We ran r2SCAN, of the electrons alone, at long wavelengths on CaF6Mg2 (P4_2/mnm) and found that its optical anisotropy Δn is 0.020 and its refractive index (RI) is 1.413. When CaF6Mg2 (phase not stated) is measured, the refractive index is 1.405 (at 589 nm, least principal value). We ran r²SCAN on In2Pd8Po (P4/mmm) and found that its density is 11.19 g/cc, its energy relative to the most stable decomposition products is 12 meV per atom, its cohesive energy per atom is 4.02 eV per atom and its total DOS at the Fermi energy is 0.28 per eV per atom. We ran r²SCAN on C3Er6Te2 (C2/m) and found that its enthalpy of formation is -0.95 eV per atom. When CsFO3S (P2_1/c) is calculated with BSE on r2SCAN, the F K-edge linear dichroism is 5.71 Mb and the Bethe-Salpeter exciton binding energy E_b of the first F 1s absorption peak is 4.9 eV. When chalcopyrite CdP2Sn is calculated with r²SCAN, the r2SCAN-BTE phonon thermal conductivity at 300 K, maximised over all directions is 17.67 W m-1 K-1. We ran r²SCAN on a R-phase BiFeO3(0001) slab (remark: may be polar) and found that its surface energy γ is 1.02 J/m^2. When a Ga2NV3(221) slab (P4_132) is calculated with r²SCAN, the surface energy γ is 1.92 J/m^2. We ran r²SCAN on AlIrMg2 (P6_3/mmc) and found that its compression modulus is 103 GPa.